Calculated properties

Compound, Case, Functional, Remark, Shortest edge of the pseudocubic cell [Å], Middle edge of the pseudocubic cell [Å], Longest edge of the pseudocubic cell [Å]
"Hf0.5Zr0.5O2 in the tetragonal P42/nmc structure with Al replacing 6.25% of the cations, charge-balanced by vacancies on 1.56% of the O sites", "epitaxially strained to the (001) plane of the polar phase at -1% biaxial strain, in its own lowest-energy orientation, single Hf15Zr15Al2O63 SQS", r2SCAN+rVV10, not checked against measurements, 4.969, 5.077, 5.188
polar orthorhombic ZrO2 (space group 29) with a cation-site Si fraction of 6.25%, "epitaxially strained to the (001) plane of the polar phase at -1% biaxial strain, in its own lowest-energy orientation, single Zr30Si2O64 SQS", r2SCAN+rVV10, not checked against measurements, 4.998, 5.093, 5.253